DFT results

Ag3RbO2 (space group P-3m1, no. 164)
functional: LAK
calculated energy gap: 1.5 eV

TlI, sheet, +0.5% biaxial strain in its plane
functional: DFT (LDA)
calculated energy gap: 2.4 eV